Relaxed structures from a DFT study of these cases:
- an O vacancy with added N near the interface of monoclinic HfO2(001) on amorphous SiO2
- an O vacancy near the interface of monoclinic HfO2(001) on amorphous SiO2

They can include metastable forms and reference structures, such as a clean host or a free molecule. Learned potentials proposed many of the starting structures, and made any amorphous part.

A periodic cell (Hf50NO177Si39, net moment 1 μB), relaxed in HSE06:
267
Lattice="11.4649 0 0 0.1224 11.5557 0 0 0 26.6217" pbc="T T T"
O 10.497 1.836 0.112
O 0.527 4.086 0.057
O 2.877 8.649 0.095
O 7.939 8.842 0.11
O 3.453 11.33 0.098
O 1.178 6.742 0.214
O 6.155 4.157 0.316
O 2.781 2.304 0.518
O 9.635 5.301 0.53
O 0.588 9.314 0.514
O 7.455 0.265 0.625
Hf 5.688 11.411 0.682
O 5.452 7.024 0.763
Hf 3.543 6.788 0.953
Hf 9.998 9.021 0.976
Hf 0.784 2.238 1.226
Hf 7.756 4.493 1.254
Hf 9.122 0.796 1.412
Hf 4.724 3.198 1.396
Hf 0.128 5.593 1.588
Hf 2.405 10.104 1.557
Hf 6.819 7.998 1.68
O 1.195 0.321 1.785
O 8.31 2.692 1.82
O 3.615 4.908 1.764
O 5.851 9.738 1.892
O 10.628 7.359 2.01
O 5.468 1.455 2.368
O 10.126 10.697 2.403
O 0.906 3.782 2.546
O 7.742 6.173 2.468
O 3.283 8.362 2.571
O 10.822 1.751 2.743
O 8.615 8.674 2.722
O 6.302 4.024 2.832
O 1.675 6.276 2.825
O 3.853 10.967 2.791
O 3.541 2.857 3.232
O 10.325 5.122 3.232
O 8.143 0.564 3.289
O 1.245 9.742 3.272
O 5.887 7.587 3.495
Hf 0.213 0.006 3.657
Hf 7.144 2.296 3.693
Hf 2.619 4.623 3.699
Hf 9.492 6.974 3.713
Hf 4.835 9.354 3.751
Hf 3.969 1.058 4.036
Hf 1.768 7.937 4.134
Hf 8.664 10.305 4.102
Hf 10.857 3.359 4.16
Hf 6.314 5.694 4.18
O 1.936 0.79 4.418
O 8.854 3.045 4.512
O 4.32 5.395 4.484
O 6.653 10.036 4.462
O 11.226 7.562 4.57
O 5.86 1.321 5.04
O 10.543 10.56 5.049
O 1.305 3.643 5.104
O 8.216 5.936 5.121
O 3.642 8.255 5.162
O 11.153 1.473 5.339
O 6.603 3.781 5.392
O 2.067 6.081 5.417
O 8.953 8.389 5.373
O 4.378 10.725 5.355
O 3.595 2.05 5.906
O 1.363 8.98 5.921
O 8.28 11.302 5.928
O 10.498 4.388 5.961
O 5.956 6.595 6.054
Hf 1.593 1.743 6.287
Hf 8.481 4.06 6.35
Hf 10.853 8.625 6.343
Hf 6.282 10.963 6.3
Hf 3.929 6.362 6.378
Hf 9.903 0.425 6.713
Hf 5.316 2.753 6.724
Hf 3.107 9.659 6.75
Hf 0.773 5.072 6.79
Hf 7.7 7.35 6.794
O 8.967 2.239 7.135
O 4.363 4.534 7.143
O 6.712 9.123 7.103
O 2.145 11.453 7.054
O 11.319 6.863 7.241
O 10.877 10.282 7.646
O 6.204 1.051 7.661
O 1.649 3.361 7.712
O 8.573 5.657 7.774
O 4 7.963 7.768
O 0.105 1.293 7.947
O 4.785 10.519 7.939
O 7.02 3.626 7.996
O 2.451 5.926 8.043
O 9.355 8.193 8.031
O 8.827 0.086 8.518
O 2.008 9.302 8.512
O 4.276 2.428 8.55
O 11.159 4.715 8.622
O 6.668 7.033 8.681
Hf 7.905 1.872 8.904
Hf 5.667 8.803 8.944
Hf 1.089 11.116 8.879
Hf 3.322 4.213 8.973
Hf 10.236 6.517 9.07
Hf 4.695 0.591 9.296
Hf 0.156 2.897 9.373
Hf 7.102 5.205 9.439
Hf 9.378 9.833 9.352
Hf 2.496 7.559 9.46
O 2.702 0.239 9.695
O 7.391 9.54 9.72
O 9.633 2.446 9.866
O 5.097 4.886 9.861
O 0.536 7.111 9.931
O 11.258 10.13 10.202
O 6.579 0.842 10.252
O 2.02 3.19 10.3
O 8.965 5.378 10.398
O 4.428 7.718 10.384
O 0.451 0.999 10.54
O 7.335 3.288 10.535
O 5.135 10.216 10.523
O 2.834 5.603 10.632
O 9.699 7.913 10.727
O 4.314 1.591 11.093
O 2.119 8.874 11.13
O 8.973 10.95 11.123
O 11.254 3.866 11.256
Hf 2.306 1.236 11.531
O 6.719 6.113 11.515
Hf 9.219 3.629 11.585
Hf 4.714 5.914 11.623
Hf 7.067 10.457 11.599
Hf 0.117 8.253 11.716
Hf 6.135 2.191 11.807
Hf 10.75 11.525 11.82
Hf 3.867 9.453 11.926
Hf 1.554 4.601 12.029
Hf 8.416 7.028 12.383
O 7.529 8.753 12.361
O 5.011 3.847 12.489
O 1.474 6.881 12.569
N 3.154 11.235 12.577
O 11.002 9.834 12.713
O 7.235 0.674 12.85
O 9.665 1.641 12.806
O 2.538 2.906 12.844
O 7.634 3.065 13.037
O 4.018 7.696 13.006
O 0.746 0.587 13.107
O 9.351 4.947 13.085
O 5.491 10.504 13.079
O 10.489 7.069 13.172
O 3.289 5.385 13.259
Si 3.996 3.102 13.545
O 4.789 1.61 13.631
Si 8.266 1.696 13.64
Si 2.724 6.873 13.59
O 0.475 4.788 13.652
Si 10.585 5.583 13.938
Si 4.972 0.027 14.229
O 1.622 9.775 14.256
O 8.083 6.939 14.363
Si 0.872 11.246 14.45
O 3.884 3.541 15.05
O 2.31 7.375 15.073
O 10.835 11.014 15.06
O 4.007 10.924 15.197
O 6.139 0.261 15.326
O 8.211 1.672 15.26
O 10.405 5.376 15.537
Si 1.602 8.759 15.537
O 8.959 9.128 15.553
O 1.581 0.385 15.672
Si 8.232 7.674 15.77
O 11.511 8.608 15.913
Si 10.363 9.765 15.996
Si 6.881 1.375 16.198
Si 2.907 11.072 16.342
O 5.999 2.735 16.41
O 6.776 7.859 16.42
Si 4.604 3.569 16.481
O 2.391 9.565 16.708
O 4.774 5.138 16.801
O 9.043 6.905 16.975
Si 10.256 5.848 17.072
O 3.531 2.925 17.487
O 10.267 10.303 17.498
O 3.362 0.277 17.628
O 0.159 6.554 17.568
O 4.574 7.695 17.649
O 7.19 0.767 17.663
Si 6.078 8.312 17.784
Si 4.198 6.14 17.938
O 6.297 9.898 17.878
O 2.62 5.987 18.134
O 10.01 4.686 18.218
Si 3.06 1.681 18.381
O 1.487 1.738 18.702
Si 7.025 11.087 18.696
Si 1.199 6.359 18.779
Si 10.066 10.583 19.06
O 6.648 7.694 19.185
O 4.965 5.667 19.276
O 8.467 10.691 19.34
O 10.737 0.377 19.433
O 1.319 7.709 19.637
O 3.965 1.743 19.7
Si 10.701 4.379 19.686
O 0.648 5.171 19.723
Si 0.373 1.473 19.849
O 10.743 9.389 19.926
O 5.956 11.413 19.859
O 10.996 2.832 19.998
Si 6.136 6.439 20.062
O 7.373 5.457 20.327
Si 0.721 8.916 20.499
O 1.816 10.119 20.453
Si 4.817 0.796 20.682
O 9.786 4.87 20.929
O 1.177 0.995 21.195
O 5.824 1.723 21.522
O 5.465 6.836 21.492
O 3.799 11.544 21.543
Si 8.321 5.016 21.556
Si 2.195 11.235 21.578
O 5.225 4.207 21.995
O 7.745 3.596 22.149
O 0.546 8.48 22.053
Si 6.243 3.008 22.378
Si 5.032 5.711 22.572
O 8.289 6.192 22.693
O 1.717 10.607 23.017
O 3.539 5.834 23.11
Si 0.748 9.334 23.409
O 6.057 2.482 23.908
O 5.997 5.846 23.861
Si 7.392 6.612 23.992
O 10.779 9.815 23.953
O 10.135 0.699 24.338
O 7.118 8.175 24.255
O 11.238 2.982 24.424
O 1.704 4.678 24.365
O 8.283 10.413 24.497
O 3.53 1.434 24.594
Si 3.213 5.177 24.563
O 1.336 8.413 24.598
O 10.707 5.496 24.764
Si 9.809 10.765 24.804
Si 4.805 2.435 24.905
O 4.136 3.892 24.933
Si 0.33 4.357 25.07
Si 11.096 1.611 25.215
O 8.145 6.032 25.307
Si 7.277 9.417 25.296
O 1.132 1.078 25.683
O 3.442 6.218 25.716
O 5.948 10.203 25.718
Si 9.683 6.213 25.78
Si 2.767 1.099 25.987
O 10.143 7.718 26.015
Si 1.379 8.221 26.196
O 5.207 1.834 26.375
O 9.972 10.762 26.421

A periodic cell (Hf50NO177Si39, charge -1), relaxed in HSE06:
267
Lattice="11.4649 0 0 0.1224 11.5557 0 0 0 26.6217" pbc="T T T"
O 10.517 1.866 0.142
O 0.558 4.107 0.075
O 2.893 8.658 0.118
O 7.962 8.845 0.118
O 3.47 11.339 0.109
O 1.177 6.768 0.215
O 6.191 4.157 0.313
O 2.794 2.318 0.519
O 9.674 5.327 0.548
O 0.609 9.348 0.526
O 7.476 0.295 0.62
Hf 5.716 11.425 0.682
O 5.456 7.039 0.81
Hf 3.544 6.803 1.01
Hf 10.021 9.044 1
Hf 0.807 2.262 1.255
Hf 7.781 4.517 1.263
Hf 9.14 0.816 1.432
Hf 4.753 3.208 1.393
Hf 0.156 5.617 1.608
Hf 2.433 10.124 1.58
Hf 6.84 8.019 1.698
O 1.236 0.354 1.815
O 8.349 2.723 1.834
O 3.646 4.908 1.774
O 5.882 9.766 1.9
O 10.663 7.388 2.026
O 5.495 1.474 2.359
O 10.153 10.722 2.421
O 7.772 6.197 2.475
O 0.934 3.812 2.561
O 3.317 8.397 2.592
O 8.644 8.7 2.731
O 10.857 1.771 2.776
O 6.331 4.047 2.832
O 1.737 6.311 2.808
O 3.882 10.989 2.807
O 3.554 2.867 3.225
O 8.162 0.591 3.287
O 10.364 5.154 3.253
O 1.263 9.763 3.275
O 5.931 7.626 3.517
Hf 0.251 0.032 3.692
Hf 7.18 2.331 3.707
Hf 2.657 4.646 3.71
Hf 9.533 7.011 3.737
Hf 4.876 9.391 3.775
Hf 3.999 1.084 4.049
Hf 8.701 10.339 4.123
Hf 10.895 3.387 4.19
Hf 6.354 5.723 4.192
Hf 1.807 7.971 4.157
O 1.974 0.768 4.476
O 8.892 3.056 4.535
O 4.356 5.435 4.469
O 6.692 10.081 4.469
O 11.268 7.599 4.587
O 5.89 1.359 5.036
O 1.342 3.675 5.108
O 8.257 5.975 5.128
O 10.581 10.598 5.071
O 3.676 8.298 5.17
O 11.207 1.51 5.388
O 6.644 3.817 5.387
O 2.101 6.119 5.406
O 8.999 8.437 5.374
O 4.423 10.764 5.376
O 3.626 2.1 5.881
O 1.405 9.06 5.923
O 8.323 11.365 5.923
O 10.529 4.431 5.965
O 5.992 6.629 6.051
Hf 1.645 1.773 6.334
Hf 6.328 11.017 6.319
Hf 8.515 4.082 6.373
Hf 3.964 6.401 6.378
Hf 10.893 8.678 6.368
Hf 5.344 2.786 6.728
Hf 9.942 0.462 6.765
Hf 0.806 5.1 6.801
Hf 7.738 7.394 6.802
Hf 3.151 9.707 6.782
O 4.379 4.56 7.104
O 6.77 9.183 7.098
O 9.037 2.293 7.186
O 11.372 6.905 7.244
O 2.296 11.553 7.207
O 6.239 1.097 7.66
O 1.676 3.394 7.697
O 10.928 10.325 7.674
O 8.612 5.691 7.779
O 4.035 8.011 7.75
O 0.165 1.296 8.023
O 7.047 3.656 7.987
O 2.486 5.97 8.02
O 9.401 8.233 8.018
O 4.837 10.559 7.969
O 8.821 0.111 8.51
O 4.254 2.438 8.51
O 2.031 9.341 8.515
O 11.191 4.734 8.625
O 6.711 7.098 8.642
Hf 5.731 8.871 8.948
Hf 7.916 1.915 8.95
Hf 3.36 4.261 8.965
Hf 1.195 11.168 9.001
Hf 10.286 6.554 9.071
Hf 4.73 0.642 9.347
Hf 0.196 2.915 9.421
Hf 7.149 5.263 9.43
Hf 2.524 7.599 9.446
Hf 9.431 9.881 9.37
O 5.132 5.022 9.747
O 7.458 9.53 9.756
O 9.664 2.398 9.939
O 0.588 7.137 9.926
O 2.818 0.017 10.03
O 11.308 10.187 10.217
O 6.571 0.937 10.252
O 2.028 3.315 10.264
O 4.446 7.863 10.338
O 9.02 5.427 10.418
O 7.363 3.392 10.531
O 2.887 5.696 10.589
O 5.251 10.29 10.568
O 0.615 1.05 10.653
O 9.784 7.946 10.683
O 4.297 1.763 11.018
O 2.12 8.941 11.145
O 9.025 11.025 11.099
O 11.246 3.889 11.257
O 6.768 6.286 11.404
Hf 4.764 6.052 11.539
Hf 9.207 3.65 11.588
Hf 0.152 8.299 11.721
Hf 7.136 10.437 11.655
Hf 10.682 0.033 11.843
Hf 2.518 1.152 11.835
Hf 6.058 2.299 11.885
Hf 1.553 4.64 11.947
Hf 3.892 9.537 11.889
O 5.11 4.178 12.317
Hf 8.494 7.034 12.354
O 7.885 8.84 12.404
O 1.489 6.869 12.51
O 11.016 9.877 12.721
O 7.147 0.645 12.805
O 2.598 3.046 12.798
O 9.666 1.537 12.905
O 3.985 7.704 12.93
O 7.707 3.035 13.027
N 3.576 11.298 12.968
O 9.379 4.959 13.089
O 0.827 0.509 13.181
O 3.309 5.375 13.189
O 10.533 7.076 13.162
O 5.648 9.96 13.181
O 4.902 2.158 13.52
Si 4.052 3.551 13.477
Si 2.727 6.856 13.54
Si 8.208 1.606 13.612
O 0.516 4.791 13.628
Si 10.632 5.582 13.921
O 1.594 9.555 14.238
Si 4.799 10.961 14.161
O 8.045 6.909 14.321
Si 0.949 11.074 14.456
O 3.944 3.94 15.03
O 5.66 0.288 15.109
O 2.275 7.2 15.052
O 7.995 1.447 15.204
O 10.936 10.907 15.152
O 4.083 10.134 15.389
O 10.437 5.381 15.521
Si 1.481 8.535 15.516
O 8.873 9.119 15.547
O 1.806 0.117 15.618
Si 8.161 7.646 15.724
O 11.364 8.383 15.767
Si 6.59 1.208 16.026
Si 10.335 9.637 15.973
O 5.869 2.616 16.372
Si 4.486 3.447 16.444
O 6.7 7.8 16.379
Si 2.942 10.657 16.393
O 2.133 9.293 16.798
O 8.968 6.868 16.929
Si 10.199 5.838 17.044
O 3.312 2.567 17.128
O 4.735 4.832 17.22
O 6.95 0.535 17.457
O 10.302 10.067 17.515
O 11.524 6.565 17.625
O 4.497 7.492 17.622
Si 5.969 8.166 17.749
O 3.468 11.495 17.663
O 6.065 9.752 17.915
Si 4.084 5.997 18.105
Si 2.955 1.427 18.196
O 9.935 4.648 18.16
O 2.495 5.887 18.183
O 1.386 1.464 18.565
Si 6.873 10.964 18.601
Si 1.092 6.312 18.826
Si 9.961 10.45 19.026
O 6.588 7.577 19.144
O 8.346 10.569 19.189
O 10.583 0.275 19.395
O 3.882 1.696 19.488
Si 10.609 4.294 19.618
O 4.731 5.755 19.56
Si 0.268 1.349 19.731
O 0.533 5.109 19.741
O 1.229 7.64 19.711
O 10.941 2.74 19.826
O 5.913 11.413 19.822
O 10.615 9.313 19.993
Si 6.064 6.434 20.145
O 7.275 5.398 20.339
O 1.704 10.073 20.426
Si 4.715 0.809 20.547
Si 0.617 8.867 20.531
O 9.691 4.731 20.877
O 1.059 0.953 21.113
O 3.577 0.008 21.419
O 5.644 1.797 21.407
Si 8.25 4.935 21.538
Si 2.108 11.221 21.508
O 5.564 6.904 21.625
O 7.674 3.515 22.119
O 5.193 4.265 22.054
O 0.491 8.466 22.099
Si 6.15 2.993 22.337
Si 5.054 5.763 22.659
O 8.272 6.102 22.691
O 1.691 10.618 22.976
O 3.558 5.913 23.18
Si 0.74 9.352 23.425
O 5.997 2.403 23.844
O 6.013 5.846 23.956
Si 7.426 6.591 24.005
O 10.787 9.848 23.99
O 7.183 8.167 24.249
O 10.127 0.733 24.369
O 11.254 3 24.45
O 1.731 4.677 24.373
O 8.292 10.43 24.514
O 3.5 1.436 24.599
Si 3.231 5.19 24.602
O 1.361 8.454 24.614
O 10.749 5.524 24.78
Si 9.812 10.795 24.833
Si 4.787 2.42 24.89
O 4.159 3.894 24.922
Si 0.358 4.373 25.09
Si 11.104 1.631 25.244
O 8.195 6.034 25.318
Si 7.301 9.41 25.302
O 1.13 1.072 25.704
O 5.968 10.19 25.726
O 3.45 6.196 25.782
Si 9.726 6.238 25.8
Si 2.764 1.103 26.004
O 10.169 7.747 26.027
Si 1.395 8.249 26.212
O 5.216 1.837 26.357
O 9.98 10.791 26.447

A periodic cell (Hf50NO177Si39, charge -1), relaxed in HSE06:
267
Lattice="11.4649 0 0 0.1224 11.5557 0 0 0 26.6217" pbc="T T T"
O 10.51 1.836 0.131
O 0.537 4.085 0.072
O 2.885 8.644 0.106
O 7.949 8.832 0.117
O 3.462 11.325 0.104
O 1.179 6.742 0.218
O 6.179 4.15 0.32
O 2.787 2.302 0.518
O 9.646 5.304 0.536
O 0.597 9.317 0.522
O 7.465 0.267 0.629
Hf 5.7 11.408 0.697
O 5.457 7.023 0.78
Hf 3.548 6.786 0.981
Hf 10.008 9.019 0.994
Hf 0.797 2.237 1.247
Hf 7.772 4.49 1.27
Hf 9.132 0.791 1.429
Hf 4.742 3.194 1.401
Hf 0.142 5.593 1.605
Hf 2.42 10.101 1.571
Hf 6.831 7.993 1.696
O 1.217 0.325 1.8
O 8.333 2.692 1.832
O 3.635 4.901 1.771
O 5.872 9.737 1.901
O 10.644 7.359 2.02
O 5.483 1.451 2.365
O 10.14 10.694 2.413
O 7.758 6.17 2.479
O 0.921 3.783 2.558
O 3.301 8.364 2.581
O 8.63 8.671 2.73
O 10.841 1.747 2.763
O 6.317 4.019 2.838
O 1.704 6.277 2.823
O 3.873 10.964 2.793
O 3.546 2.849 3.223
O 10.343 5.123 3.243
O 8.155 0.562 3.293
O 1.257 9.738 3.273
O 5.904 7.588 3.507
Hf 0.235 0.005 3.679
Hf 7.167 2.3 3.71
Hf 2.639 4.621 3.712
Hf 9.513 6.978 3.734
Hf 4.856 9.357 3.768
Hf 3.987 1.058 4.044
Hf 8.684 10.306 4.12
Hf 10.879 3.36 4.184
Hf 6.334 5.693 4.198
Hf 1.79 7.94 4.152
O 1.958 0.763 4.446
O 8.878 3.037 4.527
O 4.34 5.392 4.487
O 6.675 10.037 4.469
O 11.25 7.563 4.581
O 5.877 1.326 5.036
O 1.327 3.647 5.11
O 8.239 5.941 5.131
O 10.565 10.566 5.06
O 3.662 8.262 5.168
O 11.186 1.478 5.363
O 6.63 3.785 5.393
O 2.088 6.087 5.42
O 8.98 8.397 5.378
O 4.404 10.732 5.362
O 3.612 2.072 5.88
O 1.385 9.009 5.918
O 8.304 11.314 5.929
O 10.519 4.395 5.97
O 5.976 6.597 6.058
Hf 1.623 1.744 6.316
Hf 6.307 10.965 6.319
Hf 8.502 4.059 6.372
Hf 3.948 6.363 6.395
Hf 10.877 8.633 6.363
Hf 9.929 0.425 6.742
Hf 5.332 2.752 6.728
Hf 0.796 5.073 6.811
Hf 7.721 7.355 6.813
Hf 3.132 9.665 6.771
O 4.387 4.536 7.141
O 6.741 9.13 7.106
O 2.228 11.489 7.13
O 9.008 2.249 7.157
O 11.35 6.869 7.248
O 6.226 1.057 7.655
O 1.666 3.36 7.711
O 10.909 10.286 7.657
O 8.599 5.654 7.784
O 4.02 7.973 7.762
O 4.814 10.517 7.948
O 0.14 1.278 7.98
O 7.038 3.622 7.998
O 2.479 5.928 8.046
O 9.381 8.194 8.028
O 8.832 0.081 8.51
O 4.243 2.401 8.499
O 2.018 9.298 8.505
O 11.186 4.712 8.635
O 6.692 7.039 8.673
Hf 7.927 1.876 8.925
Hf 1.137 11.118 8.938
Hf 3.347 4.212 8.986
Hf 5.687 8.811 8.967
Hf 10.268 6.522 9.086
Hf 4.712 0.6 9.315
Hf 0.19 2.889 9.41
Hf 9.393 9.836 9.37
Hf 7.126 5.214 9.456
Hf 2.526 7.577 9.484
O 7.415 9.52 9.732
O 5.12 4.897 9.843
O 2.764 0.095 9.863
O 9.664 2.409 9.901
O 0.569 7.119 9.936
O 6.579 0.865 10.237
O 11.276 10.139 10.207
O 2.034 3.22 10.297
O 8.998 5.391 10.417
O 4.454 7.726 10.358
O 7.372 3.306 10.534
O 5.174 10.235 10.539
O 0.529 0.993 10.58
O 2.861 5.623 10.623
O 9.742 7.919 10.704
O 4.321 1.717 11.011
O 2.132 8.941 11.13
O 8.991 10.976 11.104
O 11.266 3.867 11.269
O 6.744 6.141 11.483
Hf 9.231 3.614 11.608
Hf 4.732 5.958 11.612
Hf 7.087 10.44 11.635
Hf 2.41 1.16 11.67
Hf 0.141 8.291 11.714
Hf 10.637 0.008 11.824
Hf 6.121 2.215 11.809
Hf 1.575 4.612 12.009
Hf 3.866 9.59 11.976
O 5.046 3.943 12.45
Hf 8.458 7.009 12.37
O 7.673 8.757 12.36
O 1.487 6.906 12.537
O 10.982 9.859 12.707
O 7.231 0.681 12.788
O 9.653 1.647 12.822
O 2.563 2.946 12.828
N 3.405 11.354 12.823
O 7.638 3.073 13.045
O 4.012 7.75 12.978
O 0.717 0.589 13.145
O 9.387 4.935 13.098
O 5.612 10.342 13.122
O 3.308 5.422 13.23
O 10.509 7.072 13.168
O 4.827 1.723 13.535
Si 4.034 3.185 13.508
Si 8.232 1.678 13.628
Si 2.736 6.906 13.56
O 0.517 4.808 13.652
Si 10.621 5.588 13.935
Si 4.807 11.492 14.028
O 1.58 9.712 14.248
O 8.07 6.905 14.348
Si 0.874 11.205 14.453
O 3.896 3.621 15.014
O 2.296 7.335 15.058
O 10.843 10.972 15.095
O 5.888 0.329 15.173
O 8.12 1.577 15.234
O 4.011 10.68 15.238
O 10.432 5.381 15.535
Si 1.546 8.696 15.525
O 8.909 9.107 15.564
O 1.623 0.318 15.661
Si 8.19 7.644 15.752
O 11.445 8.515 15.857
Si 10.338 9.708 15.985
Si 6.724 1.298 16.09
Si 2.907 10.946 16.34
O 5.957 2.713 16.414
O 6.728 7.807 16.4
Si 4.562 3.527 16.463
O 2.276 9.486 16.741
O 4.74 5.07 16.889
O 8.993 6.867 16.961
Si 10.225 5.837 17.064
O 3.443 2.825 17.385
O 7.075 0.667 17.549
O 10.279 10.204 17.507
O 3.334 0.17 17.639
O 0.098 6.565 17.61
O 4.52 7.636 17.651
Si 6.023 8.25 17.762
O 6.206 9.832 17.882
Si 4.138 6.092 17.978
O 9.98 4.656 18.196
O 2.557 5.95 18.15
Si 3.01 1.6 18.321
Si 6.956 11.043 18.634
O 1.438 1.657 18.663
Si 1.146 6.338 18.803
Si 10.016 10.533 19.045
O 6.613 7.635 19.16
O 8.41 10.658 19.273
O 10.675 0.333 19.424
O 4.871 5.664 19.352
O 3.918 1.729 19.641
Si 10.66 4.34 19.662
O 0.602 5.136 19.733
O 1.273 7.675 19.679
Si 0.325 1.425 19.813
O 5.928 11.411 19.828
O 10.958 2.791 19.957
O 10.68 9.361 19.96
Si 6.093 6.416 20.074
O 7.323 5.417 20.324
O 1.764 10.095 20.448
Si 0.668 8.894 20.515
Si 4.773 0.792 20.629
O 9.743 4.823 20.907
O 1.127 0.972 21.172
O 5.758 1.732 21.486
Si 8.285 4.982 21.542
O 5.478 6.842 21.523
O 3.759 11.538 21.498
Si 2.159 11.222 21.554
O 5.204 4.212 22.019
O 7.714 3.563 22.139
O 0.515 8.471 22.076
Si 6.207 2.989 22.364
Si 5.032 5.718 22.598
O 8.273 6.162 22.679
O 1.706 10.603 23.006
O 3.541 5.85 23.14
Si 0.743 9.334 23.42
O 6.04 2.444 23.888
O 6 5.845 23.886
Si 7.402 6.603 23.99
O 10.782 9.821 23.976
O 7.138 8.168 24.255
O 10.13 0.705 24.359
O 11.241 2.981 24.443
O 1.719 4.659 24.379
O 8.286 10.412 24.511
O 3.523 1.429 24.599
Si 3.223 5.172 24.585
O 1.345 8.419 24.608
O 10.729 5.5 24.774
Si 9.809 10.769 24.824
Si 4.804 2.421 24.905
O 4.153 3.887 24.934
Si 0.342 4.353 25.087
Si 11.101 1.609 25.234
O 8.169 6.027 25.297
Si 7.284 9.407 25.307
O 1.134 1.064 25.689
O 3.447 6.203 25.744
O 5.956 10.192 25.73
Si 9.7 6.215 25.788
Si 2.769 1.093 25.996
O 10.154 7.721 26.022
Si 1.387 8.222 26.207
O 5.215 1.828 26.373
O 9.975 10.764 26.439
